Relaxed structures from a DFT study of interstitial Ni at the Si core of the basal 90° Shockley partial in SiC (P63mc)

They can include metastable forms and reference structures, such as a clean host or a free molecule. Learned potentials proposed many of the starting structures, and made any amorphous part.

The defect in the dipole's cell (C448NiSi448, charge +1, net moment 1 μB), relaxed in r2SCAN:
897
Lattice="19.5304 -20.1947 -1.4829 17.7455 20.1947 1.5496 0 0 12.3107" pbc="T T T"
C 7.011 -2.981 -0.081
C 28.043 -2.702 -0.051
Si 5.334 -2.255 -0.098
C 19.119 -17.962 -0.015
Si 20.918 -17.34 -0.022
C 15.724 -15.371 0.007
C 20.993 -15.447 -0.001
Si 17.492 -14.77 0.007
Si 22.785 -14.826 0.002
C 17.512 -12.887 0.022
C 22.818 -12.922 0.026
Si 15.744 -12.263 0.022
Si 21.046 -12.284 0.025
Si 26.39 -12.319 0.047
C 10.427 -10.418 0.026
C 15.736 -10.388 0.037
C 21.05 -10.391 0.041
Si 13.962 -9.773 0.036
Si 19.271 -9.756 0.042
Si 24.612 -9.758 0.048
C 8.645 -7.955 0.006
Si 10.417 -7.357 0.039
C 31.79 -5.291 0.047
Si 6.933 -4.854 -0.03
Si 28.13 -4.632 0.014
C 33.727 -2.801 0.018
Si 31.958 -2.167 0.003
C 26.395 -10.402 0.051
C 13.937 -7.897 0.053
C 19.243 -7.862 0.059
C 24.6 -7.845 0.059
C 29.965 -7.825 0.052
Si 15.691 -7.255 0.06
Si 21.013 -7.233 0.061
Si 26.379 -7.201 0.059
C 10.409 -5.509 0.062
C 15.638 -5.373 0.082
C 20.957 -5.342 0.078
C 26.347 -5.289 0.064
Si 12.134 -4.818 0.084
Si 17.385 -4.726 0.084
Si 22.723 -4.7 0.08
C 12.081 -2.933 0.13
C 17.271 -2.834 0.104
C 22.606 -2.804 0.101
Si 15.476 -2.217 0.118
Si 20.779 -2.188 0.101
Si 26.136 -2.113 0.061
C 15.253 -0.332 0.145
C 20.569 -0.304 0.119
Si 18.763 0.323 0.116
Si 23.987 0.361 0.127
Si 10.318 -2.408 0.157
C 25.737 -0.252 0.162
Si 13.426 0.28 0.194
C 9.896 -0.575 0.454
Ni 30.212 -0.638 0.827
C 8.309 -0.56 1.105
Si 7.889 -2.393 1.444
C 2.935 -0.318 1.424
Si 4.765 0.292 1.373
C 4.944 2.183 1.437
Si 6.784 2.766 1.442
Si 18.282 -17.314 1.533
C 23.664 -15.471 1.538
C 18.347 -15.426 1.543
Si 20.127 -14.803 1.544
Si 14.854 -14.745 1.55
Si 7.764 -7.352 1.539
C 7.777 -5.497 1.523
C 4.437 -2.877 1.453
Si 2.716 -2.214 1.46
C 34.895 -0.28 1.527
C 28.36 -0.234 1.455
Si 36.705 0.342 1.521
C 31.671 2.429 1.548
Si 28.182 2.996 1.521
Si 33.439 2.964 1.547
C 6.825 4.675 1.497
C 28.188 4.847 1.548
Si 10.427 10.436 1.544
C 15.796 12.314 1.535
C 21.098 12.281 1.536
Si 17.582 12.933 1.532
Si 22.87 12.884 1.537
Si 12.23 12.985 1.538
C 17.64 14.828 1.514
C 22.907 14.761 1.515
Si 14.089 15.49 1.518
Si 19.434 15.452 1.507
C 19.553 17.35 1.479
Si 17.812 17.998 1.485
C 14.864 -12.874 1.561
C 20.158 -12.907 1.562
C 25.49 -12.948 1.579
Si 13.093 -12.263 1.56
Si 18.392 -12.27 1.565
Si 23.714 -12.299 1.57
C 13.087 -10.401 1.572
C 18.389 -10.386 1.58
C 23.721 -10.395 1.584
Si 11.311 -9.805 1.568
Si 16.613 -9.758 1.58
Si 21.938 -9.757 1.584
Si 27.287 -9.755 1.593
C 11.298 -7.945 1.578
C 16.583 -7.871 1.597
C 21.918 -7.854 1.598
C 27.285 -7.828 1.596
Si 13.049 -7.295 1.593
Si 18.346 -7.241 1.601
Si 23.694 -7.22 1.601
Si 29.068 -7.179 1.588
C 13.014 -5.423 1.619
C 18.287 -5.354 1.619
C 23.649 -5.32 1.615
C 29.058 -5.237 1.576
Si 9.539 -4.918 1.603
Si 14.746 -4.75 1.626
Si 20.044 -4.715 1.621
Si 25.425 -4.667 1.617
Si 30.87 -4.613 1.569
C 19.925 -2.822 1.639
C 25.331 -2.758 1.645
C 30.931 -2.648 1.557
Si 18.117 -2.201 1.644
Si 23.467 -2.166 1.645
Si 34.674 -2.178 1.55
Si 28.767 -2.125 1.556
C 10.512 2.085 1.649
C 15.938 2.203 1.643
C 21.252 2.226 1.629
C 26.475 2.304 1.595
Si 12.305 2.77 1.645
Si 17.7 2.838 1.63
Si 22.989 2.872 1.622
C 12.239 4.673 1.602
C 17.616 4.727 1.603
C 22.925 4.755 1.598
Si 8.63 5.286 1.562
Si 14.022 5.333 1.599
Si 19.38 5.365 1.597
Si 24.668 5.421 1.587
Si 29.952 5.459 1.552
C 8.637 7.218 1.556
C 13.992 7.242 1.576
C 19.34 7.257 1.577
C 24.646 7.291 1.574
C 29.955 7.323 1.567
Si 12.204 7.865 1.569
Si 17.558 7.88 1.575
Si 22.87 7.89 1.574
Si 28.18 7.922 1.566
C 12.204 9.781 1.552
C 17.549 9.773 1.557
C 22.857 9.761 1.56
Si 15.775 10.41 1.552
Si 21.088 10.394 1.555
Si 26.395 10.378 1.565
C 9.556 -3.088 1.667
C 14.647 -2.858 1.655
Si 12.864 -2.259 1.679
C 17.916 -0.316 1.658
C 23.221 -0.285 1.687
Si 16.103 0.31 1.675
Si 21.414 0.335 1.662
Si 26.611 0.421 1.651
Si 31.655 0.624 1.683
C 12.576 -0.377 1.76
Si 10.705 0.185 1.892
Si 7.495 0.206 2.752
Si 29.338 0.577 2.805
C 5.622 -0.361 2.884
Si 6.933 -4.854 3.047
C 7.01 -2.981 2.996
Si 5.334 -2.255 2.98
Si 2.085 0.323 2.974
C 7.689 2.104 2.972
C 2.252 2.215 2.995
C 29.06 2.388 3.038
Si 4.066 2.827 2.985
Si 5.936 5.331 3.038
C 20.287 14.807 3.05
Si 22.07 15.42 3.045
Si 16.776 15.468 3.05
C 16.894 17.368 3.03
C 19.126 -17.963 3.069
Si 20.921 -17.34 3.06
C 15.704 -15.409 3.082
C 20.995 -15.448 3.079
Si 17.479 -14.788 3.085
Si 22.786 -14.826 3.082
C 17.505 -12.898 3.099
C 22.818 -12.922 3.105
Si 15.743 -12.263 3.103
Si 21.047 -12.284 3.105
Si 26.39 -12.319 3.125
C 10.427 -10.416 3.103
C 15.736 -10.388 3.116
C 21.05 -10.39 3.12
C 26.396 -10.401 3.129
Si 13.962 -9.774 3.115
Si 19.271 -9.756 3.122
Si 24.614 -9.757 3.126
C 8.645 -7.954 3.083
C 13.937 -7.897 3.13
C 19.244 -7.862 3.138
C 24.603 -7.842 3.137
C 29.967 -7.824 3.128
Si 10.417 -7.357 3.116
Si 15.691 -7.255 3.139
Si 21.014 -7.233 3.14
Si 26.383 -7.199 3.139
C 10.408 -5.509 3.14
C 31.794 -5.287 3.097
Si 28.147 -4.636 3.143
C 33.735 -2.799 3.088
Si 31.972 -2.12 3.087
C 32.382 -0.235 3.115
Si 34.14 0.372 3.098
C 34.248 2.265 3.083
Si 9.548 2.692 3.14
Si 25.601 2.932 3.138
Si 30.808 3.017 3.094
C 9.531 4.626 3.119
C 14.936 4.712 3.144
C 20.278 4.735 3.139
C 25.562 4.801 3.115
C 30.827 4.861 3.099
Si 11.322 5.297 3.132
Si 16.71 5.355 3.138
Si 22.032 5.378 3.132
Si 27.308 5.457 3.091
C 11.311 7.221 3.11
C 16.671 7.254 3.116
C 21.997 7.263 3.115
C 27.299 7.318 3.102
Si 9.531 7.863 3.095
Si 14.884 7.875 3.112
Si 20.22 7.882 3.113
Si 25.522 7.907 3.108
C 9.535 9.787 3.083
C 14.88 9.777 3.094
C 20.207 9.766 3.097
C 25.511 9.767 3.104
Si 13.102 10.42 3.088
Si 18.437 10.404 3.092
Si 23.737 10.382 3.097
C 13.121 12.337 3.073
C 18.456 12.3 3.073
C 23.738 12.255 3.08
Si 14.916 12.948 3.071
Si 20.233 12.917 3.071
C 14.969 14.848 3.055
C 15.638 -5.373 3.16
C 20.958 -5.342 3.156
C 26.357 -5.284 3.152
Si 12.134 -4.818 3.162
Si 17.384 -4.726 3.162
Si 22.724 -4.7 3.16
C 12.08 -2.933 3.208
C 17.27 -2.835 3.182
C 22.608 -2.806 3.182
C 28.085 -2.704 3.17
Si 10.317 -2.408 3.234
Si 15.475 -2.217 3.196
Si 20.782 -2.191 3.179
Si 26.199 -2.108 3.206
C 15.252 -0.333 3.222
C 20.575 -0.307 3.195
Si 18.767 0.323 3.193
Si 24.094 0.37 3.217
C 13.246 2.172 3.196
C 18.607 2.215 3.171
C 23.888 2.252 3.159
Si 15.019 2.819 3.178
Si 20.358 2.85 3.163
C 25.972 -0.221 3.277
Si 13.425 0.279 3.272
C 9.895 -0.574 3.532
C 8.309 -0.56 4.183
C 29.732 -0.221 4.42
C 4.438 -2.877 4.531
Si 7.889 -2.393 4.522
Si 2.716 -2.214 4.539
C 2.936 -0.318 4.505
Si 4.765 0.292 4.452
C 4.945 2.183 4.516
Si 6.784 2.766 4.521
C 18.017 19.896 4.544
Si 18.265 -17.325 4.608
C 23.664 -15.472 4.617
C 18.339 -15.435 4.62
Si 14.843 -14.765 4.624
Si 20.121 -14.808 4.621
C 14.86 -12.886 4.637
C 20.155 -12.91 4.639
Si 13.094 -12.263 4.639
Si 18.388 -12.277 4.642
Si 23.715 -12.298 4.649
Si 11.311 -9.805 4.645
Si 7.764 -7.352 4.617
C 7.777 -5.497 4.601
C 31.008 -2.76 4.629
Si 34.682 -2.181 4.628
Si 29.222 -2.076 4.595
C 34.936 -0.286 4.632
Si 36.724 0.339 4.616
Si 31.504 0.399 4.607
C 31.617 2.294 4.612
Si 33.394 2.903 4.623
Si 28.19 3.009 4.605
C 6.825 4.675 4.575
C 28.194 4.858 4.618
Si 8.631 5.286 4.64
Si 29.954 5.47 4.638
C 8.638 7.218 4.633
C 24.648 7.288 4.646
C 29.956 7.331 4.649
Si 12.205 7.865 4.646
Si 22.872 7.888 4.649
Si 28.18 7.924 4.643
C 12.205 9.781 4.628
C 17.549 9.773 4.634
C 22.857 9.761 4.637
Si 10.428 10.436 4.621
Si 15.775 10.41 4.629
Si 21.089 10.394 4.632
Si 26.395 10.379 4.642
C 15.797 12.314 4.611
C 21.098 12.281 4.614
Si 17.583 12.932 4.609
Si 22.87 12.884 4.614
Si 12.232 12.987 4.602
C 17.642 14.826 4.59
C 22.906 14.761 4.592
Si 14.092 15.495 4.588
Si 19.435 15.451 4.585
C 19.556 17.349 4.556
Si 17.816 17.998 4.563
C 25.49 -12.948 4.657
C 13.088 -10.401 4.651
C 18.388 -10.39 4.657
C 23.722 -10.393 4.662
Si 16.613 -9.759 4.659
Si 21.94 -9.757 4.662
Si 27.289 -9.754 4.671
C 11.298 -7.945 4.655
C 16.583 -7.872 4.675
C 21.92 -7.853 4.677
C 27.29 -7.826 4.675
Si 13.049 -7.296 4.671
Si 18.346 -7.241 4.679
Si 23.697 -7.218 4.679
Si 29.077 -7.186 4.673
C 13.014 -5.423 4.696
C 18.286 -5.355 4.697
C 23.652 -5.318 4.694
C 29.091 -5.256 4.665
Si 9.539 -4.918 4.681
Si 14.746 -4.75 4.703
Si 20.043 -4.716 4.699
Si 25.427 -4.659 4.698
Si 30.923 -4.663 4.651
C 9.555 -3.088 4.745
C 14.646 -2.858 4.733
C 19.924 -2.823 4.715
C 25.326 -2.755 4.73
Si 18.116 -2.202 4.721
Si 23.474 -2.167 4.723
C 17.916 -0.317 4.732
C 23.256 -0.284 4.744
Si 21.432 0.336 4.725
C 10.512 2.085 4.726
C 15.938 2.203 4.72
C 21.259 2.226 4.701
C 26.458 2.374 4.69
Si 12.305 2.77 4.723
Si 17.7 2.838 4.706
Si 22.997 2.87 4.696
C 12.239 4.673 4.68
C 17.615 4.727 4.68
C 22.928 4.753 4.67
Si 14.021 5.333 4.677
Si 19.38 5.365 4.673
Si 24.672 5.415 4.655
C 13.992 7.242 4.654
C 19.339 7.257 4.654
Si 17.558 7.88 4.652
Si 12.863 -2.259 4.756
C 12.575 -0.377 4.838
Si 16.102 0.31 4.751
Si 26.677 0.532 4.906
Si 10.704 0.185 4.97
Si 7.495 0.206 5.83
Si 28.864 0.543 5.881
C 5.621 -0.361 5.963
C 7.689 2.104 6.05
C 19.113 -17.967 6.145
Si 20.913 -17.343 6.136
Si 6.933 -4.855 6.125
C 7.01 -2.981 6.075
Si 5.333 -2.255 6.058
C 32.282 -0.263 6.139
Si 2.088 0.322 6.058
C 2.253 2.214 6.077
C 29.031 2.388 6.123
Si 4.066 2.826 6.065
Si 5.936 5.331 6.116
C 13.12 12.34 6.145
Si 14.916 12.948 6.146
Si 20.233 12.917 6.149
C 14.969 14.847 6.129
C 20.287 14.806 6.128
Si 22.069 15.42 6.123
Si 16.778 15.466 6.126
C 16.901 17.364 6.107
C 20.991 -15.45 6.156
C 15.696 -15.419 6.159
Si 17.471 -14.795 6.161
Si 22.783 -14.827 6.159
C 17.502 -12.904 6.177
C 22.817 -12.923 6.182
Si 15.74 -12.27 6.179
Si 21.045 -12.286 6.182
Si 26.39 -12.318 6.202
C 10.427 -10.418 6.18
C 15.735 -10.393 6.193
C 21.05 -10.391 6.197
C 26.397 -10.401 6.207
Si 13.962 -9.774 6.193
Si 19.271 -9.758 6.199
Si 24.617 -9.753 6.204
C 8.645 -7.955 6.161
C 13.937 -7.898 6.208
C 19.244 -7.863 6.215
C 24.61 -7.835 6.215
C 29.971 -7.832 6.21
Si 10.417 -7.357 6.194
Si 15.691 -7.255 6.216
Si 21.015 -7.233 6.218
Si 26.393 -7.186 6.216
C 10.408 -5.509 6.218
C 15.637 -5.373 6.238
C 20.958 -5.341 6.233
C 26.376 -5.261 6.225
C 31.81 -5.316 6.191
Si 12.134 -4.818 6.239
Si 17.383 -4.726 6.239
Si 22.724 -4.698 6.236
Si 28.174 -4.587 6.193
C 33.741 -2.809 6.168
C 28.172 -2.603 6.161
Si 31.977 -2.152 6.165
Si 34.074 0.356 6.155
C 18.607 2.215 6.246
C 34.225 2.247 6.159
C 23.876 2.254 6.241
Si 9.548 2.692 6.218
Si 20.358 2.85 6.236
Si 25.58 2.962 6.225
Si 30.784 2.956 6.152
C 9.531 4.626 6.197
C 14.936 4.712 6.221
C 20.278 4.735 6.214
C 25.553 4.822 6.198
C 30.821 4.825 6.167
Si 11.323 5.297 6.209
Si 16.71 5.355 6.215
Si 22.033 5.378 6.207
Si 27.306 5.459 6.166
C 11.312 7.221 6.187
C 16.671 7.254 6.194
C 21.998 7.263 6.19
C 27.298 7.319 6.178
Si 9.532 7.863 6.172
Si 14.884 7.875 6.19
Si 20.22 7.882 6.19
Si 25.521 7.907 6.184
C 9.536 9.787 6.161
C 14.88 9.777 6.171
C 20.207 9.766 6.174
C 25.511 9.767 6.181
Si 13.102 10.421 6.163
Si 18.437 10.404 6.17
Si 23.737 10.382 6.174
C 18.455 12.3 6.151
C 23.737 12.256 6.158
C 12.08 -2.933 6.286
C 17.269 -2.834 6.258
C 22.606 -2.803 6.254
Si 10.318 -2.408 6.312
Si 15.474 -2.217 6.272
Si 20.781 -2.19 6.254
Si 26.217 -2.083 6.263
C 15.251 -0.333 6.299
C 20.58 -0.305 6.26
Si 13.425 0.28 6.349
Si 18.768 0.323 6.263
Si 24.057 0.365 6.308
C 13.246 2.172 6.273
Si 15.019 2.819 6.254
C 25.857 -0.224 6.393
C 9.896 -0.575 6.609
C 8.309 -0.56 7.26
C 29.628 -0.198 7.476
Si 4.765 0.292 7.532
C 4.437 -2.877 7.61
Si 7.889 -2.393 7.6
Si 2.715 -2.215 7.618
C 2.937 -0.319 7.587
Si 31.417 0.391 7.633
C 4.945 2.182 7.595
Si 6.784 2.766 7.599
C 19.557 17.348 7.636
Si 17.817 17.996 7.643
C 18.026 19.893 7.635
Si 18.254 -17.327 7.683
C 23.663 -15.473 7.693
C 18.333 -15.438 7.697
Si 14.838 -14.771 7.699
Si 20.117 -14.81 7.697
C 14.859 -12.891 7.715
C 20.153 -12.912 7.716
C 25.49 -12.948 7.734
Si 13.093 -12.267 7.714
Si 18.386 -12.279 7.718
Si 23.715 -12.298 7.725
C 13.087 -10.404 7.727
C 18.387 -10.392 7.734
C 23.723 -10.392 7.738
Si 11.311 -9.807 7.723
Si 16.612 -9.76 7.735
Si 21.94 -9.756 7.739
Si 27.289 -9.754 7.748
C 11.298 -7.946 7.733
Si 7.764 -7.353 7.694
Si 13.049 -7.296 7.749
Si 29.075 -7.179 7.744
C 7.777 -5.497 7.678
C 29.087 -5.241 7.733
Si 30.919 -4.664 7.727
C 30.996 -2.76 7.705
Si 34.673 -2.184 7.706
Si 29.205 -2.057 7.666
C 34.892 -0.288 7.697
Si 36.696 0.337 7.688
C 31.596 2.279 7.683
Si 33.371 2.89 7.694
Si 28.172 3.013 7.68
C 6.825 4.675 7.653
C 22.923 4.757 7.748
C 28.186 4.861 7.698
Si 8.631 5.286 7.718
Si 24.664 5.431 7.734
Si 29.953 5.455 7.708
C 8.638 7.218 7.711
C 13.993 7.241 7.732
C 19.34 7.257 7.732
C 24.644 7.298 7.725
C 29.956 7.321 7.723
Si 12.206 7.864 7.724
Si 17.559 7.88 7.729
Si 22.869 7.892 7.727
Si 28.181 7.921 7.72
C 12.207 9.78 7.706
C 17.549 9.772 7.712
C 22.855 9.763 7.715
Si 10.429 10.433 7.7
Si 15.775 10.409 7.707
Si 21.088 10.395 7.71
Si 26.395 10.377 7.72
C 15.796 12.314 7.689
C 21.097 12.282 7.692
Si 17.582 12.932 7.687
Si 22.87 12.884 7.692
Si 12.239 12.973 7.688
C 17.641 14.826 7.669
C 22.906 14.761 7.67
Si 14.099 15.485 7.669
Si 19.435 15.45 7.663
C 16.583 -7.873 7.752
C 21.921 -7.853 7.753
C 27.291 -7.824 7.752
Si 18.345 -7.241 7.755
Si 23.699 -7.215 7.755
C 13.014 -5.423 7.774
C 18.285 -5.354 7.774
C 23.654 -5.315 7.769
Si 9.539 -4.919 7.758
Si 14.746 -4.75 7.781
Si 20.042 -4.715 7.774
Si 25.433 -4.655 7.769
C 9.556 -3.089 7.823
C 14.647 -2.858 7.811
C 19.92 -2.822 7.789
C 25.338 -2.754 7.791
Si 12.864 -2.259 7.834
Si 18.115 -2.201 7.796
Si 23.469 -2.163 7.793
C 17.915 -0.315 7.805
C 23.206 -0.284 7.824
Si 16.102 0.31 7.826
Si 21.407 0.337 7.804
C 10.512 2.085 7.804
C 15.938 2.203 7.797
C 21.248 2.228 7.779
C 26.435 2.383 7.77
Si 12.305 2.77 7.8
Si 17.7 2.838 7.782
Si 22.984 2.875 7.772
C 12.239 4.673 7.757
C 17.616 4.727 7.757
Si 14.022 5.332 7.754
Si 19.38 5.365 7.75
C 12.576 -0.377 7.916
Si 10.705 0.185 8.047
Si 26.61 0.536 7.989
Si 7.496 0.205 8.908
C 5.624 -0.362 9.04
Si 28.808 0.537 8.97
Si 5.334 -2.255 9.136
Si 2.078 0.322 9.134
C 7.69 2.104 9.127
Si 4.064 2.825 9.141
C 19.109 -17.965 9.219
Si 20.912 -17.343 9.212
C 20.99 -15.45 9.232
C 15.694 -15.418 9.237
Si 17.471 -14.794 9.239
Si 22.783 -14.828 9.235
C 8.645 -7.955 9.239
Si 6.933 -4.855 9.203
C 7.011 -2.982 9.152
C 33.727 -2.806 9.247
C 28.153 -2.613 9.232
Si 31.957 -2.152 9.236
C 32.221 -0.259 9.196
Si 34.029 0.357 9.22
C 2.248 2.213 9.152
C 34.21 2.244 9.233
C 29.01 2.382 9.205
Si 30.768 2.947 9.221
C 30.816 4.817 9.243
Si 5.936 5.33 9.193
Si 27.301 5.466 9.243
C 9.535 9.785 9.239
C 14.882 9.775 9.249
Si 13.104 10.416 9.243
Si 18.437 10.404 9.248
C 13.124 12.33 9.229
C 18.454 12.301 9.23
C 23.737 12.256 9.236
Si 14.917 12.945 9.227
Si 20.232 12.917 9.227
C 14.972 14.844 9.212
C 20.286 14.807 9.207
Si 22.069 15.42 9.201
Si 16.777 15.466 9.206
C 16.895 17.365 9.186
C 17.502 -12.903 9.255
C 22.817 -12.923 9.258
Si 15.739 -12.269 9.255
Si 21.045 -12.285 9.257
Si 26.39 -12.319 9.279
C 10.427 -10.419 9.259
C 15.735 -10.392 9.27
C 21.05 -10.391 9.273
C 26.396 -10.401 9.283
Si 13.961 -9.775 9.27
Si 19.271 -9.757 9.274
Si 24.616 -9.754 9.28
C 13.937 -7.898 9.286
C 19.243 -7.862 9.291
C 24.607 -7.837 9.292
C 29.969 -7.831 9.283
Si 10.417 -7.357 9.272
Si 15.691 -7.255 9.293
Si 21.013 -7.233 9.294
Si 26.39 -7.189 9.292
C 10.409 -5.509 9.295
C 15.638 -5.373 9.315
C 20.955 -5.342 9.309
C 26.37 -5.267 9.299
C 31.805 -5.318 9.269
Si 12.134 -4.818 9.317
Si 17.384 -4.726 9.317
Si 22.72 -4.7 9.31
Si 28.164 -4.591 9.264
C 17.271 -2.833 9.336
C 22.596 -2.806 9.323
Si 20.773 -2.188 9.327
Si 26.196 -2.09 9.332
C 20.559 -0.305 9.338
Si 18.759 0.323 9.342
C 18.603 2.216 9.324
C 23.858 2.257 9.316
Si 9.548 2.692 9.296
Si 15.02 2.819 9.332
Si 20.354 2.851 9.316
Si 25.556 2.979 9.296
C 9.531 4.626 9.274
C 14.937 4.711 9.299
C 20.277 4.737 9.293
C 25.545 4.835 9.273
Si 11.323 5.297 9.287
Si 16.711 5.354 9.292
Si 22.032 5.38 9.286
C 11.312 7.221 9.265
C 16.672 7.253 9.271
C 21.998 7.265 9.269
C 27.297 7.324 9.256
Si 9.532 7.862 9.25
Si 14.886 7.874 9.268
Si 20.22 7.882 9.268
Si 25.519 7.909 9.264
C 20.206 9.766 9.252
C 25.51 9.768 9.26
Si 23.736 10.383 9.252
C 12.081 -2.933 9.363
Si 10.318 -2.408 9.39
Si 15.476 -2.217 9.351
C 15.254 -0.332 9.377
Si 13.426 0.28 9.427
Si 24.007 0.365 9.376
C 13.246 2.172 9.351
C 25.792 -0.234 9.453
C 9.897 -0.575 9.687
C 8.31 -0.56 10.338
C 29.59 -0.221 10.584
Si 4.765 0.292 10.607
C 4.437 -2.877 10.687
Si 7.889 -2.393 10.677
Si 2.715 -2.214 10.694
Si 29.176 -2.088 10.747
C 2.936 -0.319 10.659
Si 31.384 0.404 10.708
C 4.944 2.182 10.671
Si 6.784 2.766 10.676
Si 28.155 3.028 10.749
C 6.825 4.675 10.73
C 17.639 14.827 10.749
C 22.906 14.761 10.748
Si 14.093 15.486 10.747
Si 19.433 15.452 10.741
C 19.552 17.35 10.714
Si 17.81 17.997 10.721
C 18.004 19.894 10.71
Si 18.266 -17.321 10.759
C 23.663 -15.472 10.77
C 18.339 -15.432 10.774
Si 14.842 -14.761 10.777
Si 20.122 -14.807 10.774
C 14.859 -12.884 10.792
C 20.156 -12.91 10.793
C 25.49 -12.948 10.811
Si 13.092 -12.265 10.791
Si 18.39 -12.272 10.794
Si 23.714 -12.298 10.802
C 13.087 -10.403 10.805
C 18.388 -10.387 10.809
C 23.721 -10.394 10.815
Si 11.311 -9.806 10.801
Si 16.613 -9.758 10.812
Si 21.938 -9.758 10.815
Si 27.287 -9.755 10.825
C 11.298 -7.946 10.811
C 16.583 -7.871 10.829
C 21.917 -7.856 10.83
C 27.287 -7.828 10.829
Si 7.764 -7.353 10.772
Si 13.049 -7.296 10.826
Si 18.346 -7.24 10.833
Si 23.693 -7.221 10.832
Si 29.072 -7.186 10.817
C 7.777 -5.497 10.756
C 23.643 -5.323 10.844
C 29.08 -5.254 10.803
Si 9.539 -4.918 10.836
Si 25.416 -4.669 10.839
Si 30.911 -4.669 10.802
C 25.294 -2.773 10.845
C 30.985 -2.766 10.781
Si 34.66 -2.182 10.782
C 34.847 -0.282 10.777
Si 36.68 0.34 10.766
C 31.589 2.279 10.761
C 26.41 2.407 10.83
Si 33.368 2.893 10.77
C 12.239 4.673 10.835
C 17.616 4.727 10.836
C 22.923 4.758 10.829
C 28.181 4.869 10.775
Si 8.63 5.285 10.795
Si 14.022 5.332 10.832
Si 19.38 5.364 10.83
Si 24.666 5.424 10.82
Si 29.951 5.457 10.783
C 8.637 7.218 10.789
C 13.993 7.241 10.81
C 19.34 7.257 10.81
C 24.646 7.294 10.808
C 29.956 7.322 10.8
Si 12.206 7.864 10.802
Si 17.559 7.88 10.808
Si 22.87 7.89 10.807
Si 28.18 7.92 10.799
C 12.206 9.78 10.785
C 17.549 9.772 10.79
C 22.856 9.762 10.793
Si 10.428 10.433 10.776
Si 15.775 10.409 10.786
Si 21.088 10.395 10.788
Si 26.395 10.377 10.798
C 15.796 12.314 10.77
C 21.098 12.282 10.769
Si 17.582 12.933 10.766
Si 22.87 12.884 10.77
Si 12.237 12.972 10.765
C 13.014 -5.423 10.852
C 18.287 -5.354 10.852
Si 14.746 -4.75 10.859
Si 20.043 -4.714 10.853
C 9.556 -3.089 10.9
C 14.647 -2.858 10.888
C 19.925 -2.821 10.87
Si 12.864 -2.259 10.911
Si 18.117 -2.2 10.876
Si 23.446 -2.165 10.862
C 17.916 -0.315 10.888
C 23.171 -0.286 10.897
Si 16.103 0.31 10.907
Si 21.389 0.336 10.881
C 10.512 2.085 10.882
C 15.938 2.203 10.876
C 21.243 2.228 10.859
Si 12.305 2.77 10.878
Si 17.7 2.838 10.862
Si 22.981 2.876 10.854
C 12.576 -0.376 10.993
Si 26.527 0.553 10.998
Si 10.706 0.185 11.125
Si 7.495 0.205 11.985
Si 28.649 0.595 11.972
C 5.622 -0.361 12.117
Si 2.082 0.323 12.205
C 7.689 2.104 12.205
C 2.249 2.214 12.227
Si 4.065 2.826 12.217
C 32.15 -0.238 12.317
Si 34.032 0.377 12.321
C 34.217 2.26 12.313
C 29.013 2.389 12.274
Si 30.777 2.957 12.295
C 30.816 4.823 12.32
Si 5.936 5.33 12.27
Si 27.304 5.458 12.329
C 11.312 7.221 12.343
C 16.671 7.254 12.349
C 21.997 7.264 12.349
C 27.298 7.318 12.337
Si 9.532 7.863 12.328
Si 14.884 7.875 12.346
Si 20.22 7.882 12.346
Si 25.521 7.907 12.344
C 9.535 9.787 12.316
C 14.88 9.777 12.328
C 20.207 9.766 12.33
C 25.511 9.767 12.338
Si 13.102 10.42 12.323
Si 18.437 10.404 12.326
Si 23.737 10.382 12.33
C 13.119 12.338 12.312
C 18.455 12.301 12.307
C 23.737 12.255 12.313
Si 14.915 12.948 12.306
Si 20.233 12.917 12.305
C 14.966 14.848 12.292
C 20.287 14.807 12.284
Si 22.069 15.42 12.278
Si 16.773 15.468 12.284
C 16.887 17.37 12.265
C 13.246 2.172 12.429
C 18.604 2.215 12.405
C 23.863 2.254 12.396
Si 9.548 2.692 12.373
Si 15.019 2.819 12.411
Si 20.355 2.85 12.397
Si 25.573 2.954 12.384
C 9.531 4.626 12.352
C 14.937 4.711 12.377
C 20.277 4.736 12.373
C 25.552 4.816 12.364
Si 11.323 5.296 12.365
Si 16.71 5.354 12.371
Si 22.032 5.379 12.367
C 18.012 19.895 13.775
